Simulation summary

(110)-oriented silicon in which every top surface atom carries one H atom, etch step F2(g) → F (on the site's neighbour Si) + F (on the site's own Si), with the surface's Si-Si parted (the first reaction of F2 near the Si-Si back bond of (*Si)(*SiH)SiF2; once the site has reacted with 1 HF), simulation box with 1.25 nm² in-plane area by transition-state theory on HSE06-D3(BJ)//r2SCAN+rVV10 (remark: r2SCAN+rVV10 missed its lab check on barriers; another bond may react more easily; its electronic state is in doubt; the saddle may be that of another motion) → log10 of the elementary-step rate per free surface site in s⁻¹ from the gas at p = 1 Torr and T = 25 °C 3.8, log10 of the elementary-step rate per free surface site in s⁻¹ from the gas at p = 1 Torr and T = 250 °C 3.9, log10 of the elementary-step rate per free surface site in s⁻¹ from the gas at p = 1 Torr and T = 600 °C 4.1
3C-SiC(001)-2×1, otherwise covered with H, reaction H(g) + CH3* → CH4(g) (abstraction by a radical) at a surface Si atom, H adsorbed on a neighbouring Si atom, 1.52 nm² slab cell by transition-state theory on r2SCAN+rVV10 (remark: this method missed its lab check on barriers; a higher saddle may lie on the way) → common logarithm of the barrier-crossing frequency per free site, in s⁻¹, from the gas at 1 Torr and 1100 °C 2.7, common logarithm of the barrier-crossing frequency per free site, in s⁻¹, from the gas at 1 Torr and 1350 °C 3.1, common logarithm of the barrier-crossing frequency per free site, in s⁻¹, from the gas at 1 Torr and 1600 °C 3.5
β-Si3N4(0001) with 6.0 NH2 and 6.0 NH per nm², reaction N-SiI3* + NH3 → N-SiI2(NH2)* + HI (co-reactant's ligand exchange; following N-H* + SiI4 → N-SiI3* + HI; the grafted Si is bonded to one NH of the surface), 1.50 nm² cell by transition-state theory on HSE06-D3(BJ)//r2SCAN+rVV10 with a CCSD(T) cluster correction (remark: r2SCAN+rVV10 missed its lab check on barriers) → common logarithm of the reaction rate in s⁻¹ per open site under 1 Torr of reactant gas at 100 °C -2.9, common logarithm of the reaction rate in s⁻¹ per open site under 1 Torr of reactant gas at 200 °C -2.0, common logarithm of the reaction rate in s⁻¹ per open site under 1 Torr of reactant gas at 300 °C -1.4, common logarithm of the reaction rate in s⁻¹ per open site under 1 Torr of reactant gas at 400 °C -1.0, log_10 k(100 °C) for barrier crossing by the adsorbed reactant (k in s⁻¹) 5.4, log_10 k(200 °C) for barrier crossing by the adsorbed reactant (k in s⁻¹) 7.0
(111)-oriented germanium in which every top surface atom carries one H atom, etch step (*Ge)3GeCl + Cl2(g) → (*Ge)2GeCl2 + *GeCl (Cl2 breaking the Ge-Ge back bond), simulation box with 1.25 nm² in-plane area by transition-state theory on HSE06-D3(BJ)//r2SCAN+rVV10 (remark: r2SCAN+rVV10 missed its lab check on barriers; a lower path may exist) → log10 of the elementary-step rate per free surface site in s⁻¹ from the gas at p = 1 Torr and T = 25 °C -10.5, log10 of the elementary-step rate per free surface site in s⁻¹ from the gas at p = 1 Torr and T = 250 °C -4.8, log10 of the elementary-step rate per free surface site in s⁻¹ from the gas at p = 1 Torr and T = 600 °C -1.7, log10 of the forward rate constant (s⁻¹) at 25 °C, starting from the adsorbed reactant -4.7, log10 of the forward rate constant (s⁻¹) at 250 °C, starting from the adsorbed reactant 2.6, log10 of the forward rate constant (s⁻¹) at 600 °C, starting from the adsorbed reactant 6.4
α-cristobalite SiO2(101) surface with 4.9 single silanol groups/nm², reaction O-H* + SiH3Me → O-SiH2Me* + H2 (first ligand exchange), simulation box cross-sectional area: 1.63 nm2 by transition-state theory on rev-vdW-DF2//r2SCAN+rVV10 (remark: r2SCAN+rVV10 missed its lab check on barriers) → common logarithm of the reaction rate in s⁻¹ per open site under 1 Torr of reactant gas at 100 °C -15.6, common logarithm of the reaction rate in s⁻¹ per open site under 1 Torr of reactant gas at 200 °C -12.0, common logarithm of the reaction rate in s⁻¹ per open site under 1 Torr of reactant gas at 300 °C -9.6, common logarithm of the reaction rate in s⁻¹ per open site under 1 Torr of reactant gas at 400 °C -8.0, log_10 k(100 °C) for barrier crossing by the adsorbed reactant (k in s⁻¹) -9.2, log_10 k(200 °C) for barrier crossing by the adsorbed reactant (k in s⁻¹) -4.9
bare diamond(100), with symmetric dimers (2×1), etch step CF4(g) → CF3 (on 1 C) + F (on 1 C) (CF4 breaking its C-F bond), 1.01 nm² cell by transition-state theory on RPBE//r2SCAN+rVV10 (remark: not checked against measurements; its electronic state is in doubt; r2SCAN+rVV10's magnetism here may be an artefact) → log10 of the elementary-step rate per free surface site in s⁻¹ from the gas at p = 1 Torr and T = 25 °C -32.9, log10 of the elementary-step rate per free surface site in s⁻¹ from the gas at p = 1 Torr and T = 250 °C -17.3, log10 of the elementary-step rate per free surface site in s⁻¹ from the gas at p = 1 Torr and T = 600 °C -8.8
Si0.5Ge0.5(100)-(2×1), with one F on each dimer atom, etch step F2(g) → F (on a further Si and a further Ge) + F (on a further Si), with the surface's Si-Ge parted (the first reaction of F2 near the Si-Ge dimer bond of (*GeF)(*Si)2SiF), near the site: one Ge that starts bonded to F at 1.75, Si at 2.40, Si at 2.47 and Ge at 2.44 Å, 1.22 nm² cell by transition-state theory on RPBE//r2SCAN+rVV10 (remark: r2SCAN+rVV10 missed its lab check on barriers; another bond may react more easily; one random arrangement of the alloy) → log10 of the elementary-step rate per free surface site in s⁻¹ from the gas at p = 1 Torr and T = 25 °C -3.9, log10 of the elementary-step rate per free surface site in s⁻¹ from the gas at p = 1 Torr and T = 250 °C -1.1, log10 of the elementary-step rate per free surface site in s⁻¹ from the gas at p = 1 Torr and T = 600 °C 0.6
bare (110) surface of rutile GeO2, etch step *GeCl2 + HCl(g) → *GeCl2-Cl + H (on 1 O) (HCl splitting its H-Cl bond; once the site has reacted with 2 HCl), simulation box with 1.07 nm² in-plane area by transition-state theory on r2SCAN+rVV10 (remark: not checked against measurements; sensitive to the slab's thickness) → log10 of the elementary-step rate per free surface site in s⁻¹ from the gas at p = 1 Torr and T = 25 °C -8.3, log10 of the elementary-step rate per free surface site in s⁻¹ from the gas at p = 1 Torr and T = 250 °C -3.7, log10 of the elementary-step rate per free surface site in s⁻¹ from the gas at p = 1 Torr and T = 600 °C -1.2, log10 of the forward rate constant (s⁻¹) at 25 °C, starting from the adsorbed reactant -7.2, log10 of the forward rate constant (s⁻¹) at 250 °C, starting from the adsorbed reactant 0.9, log10 of the forward rate constant (s⁻¹) at 600 °C, starting from the adsorbed reactant 5.3
clean GaAs(001)-(2×4)β2, reaction Si2H6(g) → SiH3* + SiH3* (dissociative adsorption; SiH3 goes to the Ga atom and SiH3 to the As atom) at a threefold atom at the trench's edge and the dimer atom that it bears (bare Ga and bare As), slab model with a 2.55 nm² lateral cell by transition-state theory on rev-vdW-DF2//r2SCAN+rVV10 (remark: r2SCAN+rVV10 missed its lab check on barriers) → common logarithm of the barrier-crossing frequency per free site, in s⁻¹, from the gas at 1 Torr and 400 °C -5.4, common logarithm of the barrier-crossing frequency per free site, in s⁻¹, from the gas at 1 Torr and 550 °C -4.0, common logarithm of the barrier-crossing frequency per free site, in s⁻¹, from the gas at 1 Torr and 700 °C -3.0, base-10 logarithm of the rate constant (s⁻¹) at 400 °C, with the adsorbed state as the initial state 1.8, base-10 logarithm of the rate constant (s⁻¹) at 550 °C, with the adsorbed state as the initial state 3.7, base-10 logarithm of the rate constant (s⁻¹) at 700 °C, with the adsorbed state as the initial state 5.1
clean InP (001) 2×4 mixed-dimer structure, reaction H2Se(g) → SeH* + H* (dissociative adsorption; SeH goes to the In atom and H to the P atom) at the two atoms of one dimer (bare In and bare P), simulation box cross-sectional area: 2.77 nm2 by transition-state theory on rev-vdW-DF2//r2SCAN+rVV10 (remark: r2SCAN+rVV10 missed its lab check on barriers) → common logarithm of the reaction rate in s⁻¹ per open site under 1 Torr of reactant gas at 400 °C 4.5, common logarithm of the reaction rate in s⁻¹ per open site under 1 Torr of reactant gas at 550 °C 4.1, common logarithm of the reaction rate in s⁻¹ per open site under 1 Torr of reactant gas at 700 °C 3.8, log_10 k(400 °C) for barrier crossing by the adsorbed reactant (k in s⁻¹) 10.7, log_10 k(550 °C) for barrier crossing by the adsorbed reactant (k in s⁻¹) 10.9, log_10 k(700 °C) for barrier crossing by the adsorbed reactant (k in s⁻¹) 11.0
amorphous Al2O3 at zero adsorbate coverage, ligand transfer O* + CF4 → O-CF3* + F*, which hands F to a top Al atom (originally bonded to 3 O), periodic surface cell, 1.11 nm² in area by transition-state theory on ωB97M-V//r2SCAN+rVV10 (remark: not checked against measurements; one patch of a glass that a learned potential made) → log10 of the gas-surface reaction rate per open site in s⁻¹ at 1 Torr and 150 °C, gas phase as the initial state -16.4, log10 of the gas-surface reaction rate per open site in s⁻¹ at 1 Torr and 250 °C, gas phase as the initial state -12.8, log10 of the gas-surface reaction rate per open site in s⁻¹ at 1 Torr and 350 °C, gas phase as the initial state -10.4, base-10 logarithm of the forward rate constant in s⁻¹ at 150 °C, with the adsorbed state as the initial state -9.0, base-10 logarithm of the forward rate constant in s⁻¹ at 250 °C, with the adsorbed state as the initial state -4.9, base-10 logarithm of the forward rate constant in s⁻¹ at 350 °C, with the adsorbed state as the initial state -2.2
AlN(000-1) surface with hydrogen adatoms, reaction GaH(g) + H* → GaH2* (insertion in a surface bond) at a surface N atom, θ_H = 0.75 ML, cell area 1.00 nm² by transition-state theory on r2SCAN+rVV10 (remark: not checked against measurements) → common logarithm of the barrier-crossing frequency per free site, in s⁻¹, from the gas at 1 Torr and 1100 °C 4.5, common logarithm of the barrier-crossing frequency per free site, in s⁻¹, from the gas at 1 Torr and 1350 °C 4.4, common logarithm of the barrier-crossing frequency per free site, in s⁻¹, from the gas at 1 Torr and 1600 °C 4.3, base-10 logarithm of the rate constant (s⁻¹) at 1100 °C, with the adsorbed state as the initial state 9.0, base-10 logarithm of the rate constant (s⁻¹) at 1350 °C, with the adsorbed state as the initial state 9.7, base-10 logarithm of the rate constant (s⁻¹) at 1600 °C, with the adsorbed state as the initial state 10.2
anatase TiO2(001) ALD starting surface with 4.7 terminal hydroxyls (OH) per nm², reaction O-TiF3* + H2O → O-TiF2(OH)* + HF (co-reactant's ligand exchange; following O-H* + TiF4 → O-TiF3* + HF; the grafted Ti is bonded to one O and one OH of the surface), slab model with a 1.28 nm² lateral cell by transition-state theory on HSE06-D3(BJ)//r2SCAN+rVV10 (remark: r2SCAN+rVV10 missed its lab check on barriers; the products lie above the transition state) → common logarithm of the barrier-crossing frequency per free site, in s⁻¹, from the gas at 1 Torr and 100 °C -1.2, common logarithm of the barrier-crossing frequency per free site, in s⁻¹, from the gas at 1 Torr and 200 °C -0.7, common logarithm of the barrier-crossing frequency per free site, in s⁻¹, from the gas at 1 Torr and 300 °C -0.3, common logarithm of the barrier-crossing frequency per free site, in s⁻¹, from the gas at 1 Torr and 400 °C 0.0, base-10 logarithm of the rate constant (s⁻¹) at 100 °C, with the adsorbed state as the initial state 2.2, base-10 logarithm of the rate constant (s⁻¹) at 200 °C, with the adsorbed state as the initial state 4.3